Pd2LiCd5 (Cmmm) by GGA-PBEsol → electronic density of states near the Fermi level (within about 0.2 eV) 0.329 states/eV per atom
tetragonal CaCo2SiSn (I4mm) by MACE-MPA-0 (machine-learned potential) → formation enthalpy -0.39 eV per atom
monoclinic Mg2OS3Zn2 (Cm) by GGA-PBEsol → static dielectric constant κ 11.4
W4Mo2C3Si3 (P3m1) by HSE → formation enthalpy -0.08 eV per atom